DFT results

| formula | case | functional | remark | activation barrier (from the adsorbed state) [eV] | transition-state energy (relative to the separated reactants) [eV] | reverse barrier (from the adsorbed products) [eV] | overall barrier (largest rise from any state to a later one, desorption included) [eV] |
|---|---|---|---|---|---|---|---|
| amorphous SiO2 surface bearing 4.1 OH per square nanometer | etch step (*O)SiF3 + Cl2(g) → *OCl + SiClF3(g) (Cl2 breaking the last Si-O back bond; once the site has reacted with 1 HF), scission of the 1.59 Å bond at the Si with starting bonds Si-F 1.56, 1.57, 1.58 Å and Si-O 1.59 Å, in-plane cell area 1.45 nm² | r2SCAN+rVV10 | this method missed its lab check on barriers; a lower path may exist; one patch of a glass that a learned potential made; one site of one small amorphous model; the surface is metastable, as it has a lower form | 3.37 | 2.95 | 1.91 | 3.37 |